Calculated properties

When an Al dopant on a Sn site in Ni₃Sn [I4/mmm] (1-in-8 replacement) is calculated with HSE06, the density of states within about 0.4 eV of the Fermi level is 0.418 states/eV per atom.
When a Si dopant on an Al site in In₃AlAs₂Sb₂ [C2] (1-in-5 replacement) is calculated with PBEsol (remark: doubtful), the substitution energy is 1.0 eV.
When neutral antisite P on the As sublattice in Ga₂Al₂P₃As [C2] (32-atom simulation cell, with respect to the elemental phases) is calculated with PBEsol, the defect formation energy is -0.2 eV.
When Sc₄IrCoNi₂ [R3̄m] is calculated with r2SCAN, the volume is 16 Å³/atom.
When double perovskite Sr2AlTaO6 [Fm-3m] is calculated with PBEsol, the theoretical widest gap near the Fermi level is 3.652 eV and the theoretical gap between filled and empty levels is 3.652 eV.
When neutral antisite Ga on the Sb sublattice in Y₈GaSb₃Te₄ [R3̄m] (32-atom simulation cell, with respect to the elemental phases) is calculated with LDA (remark: doubtful: it includes the strain energy of another functional's geometry), the defect formation energy is 1.7 eV.
We ran PBEsol on Rb₄ZrTiSb₄ [I222] and found that its transverse speed of sound in a polycrystal is 1.244 km/s and its elastic Debye temperature is 120.8 K.
When a Bi dopant on an In site (4-fold site) in Pt₃In₇ [Im3̄m] (1-in-28 replacement) is calculated with r2SCAN, the substitution energy is 1.0 eV.
When a (110)-oriented surface of BaCaZnAs₂ [Cmc2₁] (8.4 Å thick layer) is calculated with HSE06, the ionization energy is 3.3 eV.
When CoV [P6₃/mmc] is calculated with PBEsol, the net moment is 0.1 μB/atom.
We ran PBEsol on a neutral Ge-site vacancy (6-fold site) in ZrNi₃Ge₂Si₂ [Pm] (supercell size: 32 atoms) and found that its density of states within about 0.4 eV of the Fermi level is 0.483 states/eV per atom.
We ran r2SCAN on Ni₃CuAl₂ [Cmmm] and found that its density of states within about 0.4 eV of the Fermi level is 0.455 states/eV per atom.
We ran vdW-DF3-opt1 on Ir₆Rh₆TiAl₃ [Fmm2] (remark: doubtful: it includes the strain energy of another functional's geometry) and found that its energy of formation is -0.5 eV/atom.
We ran HSE06 on a neutral N self-interstitial in Hf₂Zr₃C₂N₃ [Cm] (supercell size: 30 atoms) and found that its density of states within about 0.4 eV of the Fermi level is 0.208 states/eV per atom.
When Bi substituting for Ca in Ca2CuO3 [Immm] (1 in 10) is calculated with r2SCAN, the density of states within about 0.4 eV of the Fermi level is 0.180 states/eV per atom.
When Pb₅S₄Te [Immm] is calculated with HSE06, the theoretical band gap is 0.6 eV.
When a (010)-oriented surface of InAl₂As₃ [Cc] (6.2 Å thick layer) is calculated with HSE06, the ionization energy is 5.6 eV.
When a (100)-oriented surface of TiRu₄Ge₃ [I4/mmm] (10.6 Å thick layer) is calculated with PBEsol, the surface energy is 1.8 J/m2.
We ran DD-r2SCANH on a Ge dopant on a S site in 2H β-CuCNS (1-in-8 replacement) (remark: doubtful) and found that its net spin moment of the cell is 0.500 μB and its largest spin moment on one atom is 0.141 μB.
When RuNi4Ag3 [P1] is calculated with PET-OMat-S (machine-learned potential), the volume is 14 Å³/atom.
We ran HSE03 on a Ca dopant on a Ta site (site 1 of 2) in TaIr [Pmma] (1-in-12 replacement) and found that its density of states within about 0.4 eV of the Fermi level is 0.637 states/eV per atom.
When a (110)-oriented surface of Y₈Al [I4/mmm] (7.4 Å thick layer) is calculated with r2SCAN, the density of states within about 0.2 eV of the Fermi level is 1.779 states/eV per atom.
We ran PBEsol on a (010)-oriented surface of SrMgH₄ [Cmc2₁] (6.6 Å thick layer) and found that its surface energy is 0.4 J/m2.
We ran optB88-vdW on a (110)-oriented surface of ScHfZn₂ [P4/mmm] (9.2 Å thick layer) and found that its work function is 3.4 eV.